Simulation summary

With r2SCAN+rVV10, we obtain for a-Ge₃₃S₅₀Te₁₇ (remark: a learned potential made the glass) a mass per unit volume of 3.444 g/cc, an E-modulus of 19.1 GPa, an average atomic coordination of 2.66, a mean bond length of 2.337 Å and an E_form of -0.202 eV per atom.
With r²SCAN, we obtain for Co₇₃B₂₀Ge₇ metallic glass (remark: a learned potential made the glass) a mass per unit volume of 8.337 g/cc, an average atomic coordination of 12.0, a mean bond length of 2.414 Å and an E_form of 0.0327 eV per atom.
With r²SCAN, we obtain for amorphous Fe88B7P5 (remark: a learned potential made the glass) a mass per unit volume of 7.390 g/cc, an average atomic coordination of 12.4, a mean bond length of 2.545 Å and an E_form of 0.0525 eV per atom.
With r2SCAN+rVV10, we obtain for a-C (mass density 3.079 g cm⁻³) (remark: a learned potential made the glass) an E-modulus of 716 GPa, an average atomic coordination of 3.69, a mean bond length of 1.522 Å, an E_form of 0.618 eV per atom and a P of 5.3 GPa.
Calculations on W₄₀Ni₂₅P₂₅B₁₀ metallic glass with r²SCAN (remark: a learned potential made the glass) yield a mass per unit volume of 12.24 g/cc, an average atomic coordination of 10.7, a mean bond length of 2.586 Å and an E_form of -0.0831 eV per atom.
Calculations on a-Sb₃₂Ge₂₅Ga₁₃S₃₀ with r2SCAN with HSE06's shift (remark: a learned potential made the glass) yield an optical constant n at 1550 nm of 4.330.
With r2SCAN+rVV10, we obtain for amorphous 75.3ZnO-17.6In₂O₃-7.1SnO₂ (mol%) (remark: a learned potential made the glass) a mass per unit volume of 6.268 g/cc, an E-modulus of 103 GPa, an average cation CN of 4.73, a mean bond length of 2.056 Å and an E_form of -1.64 eV per atom.
With r2SCAN+rVV10, we obtain for amorphous 55.5SiO₂-15.6B₂O₃-28.9CaO (mol%) (remark: a learned potential made the glass) a mean bond length of 1.849 Å and an E_form of -2.95 eV per atom.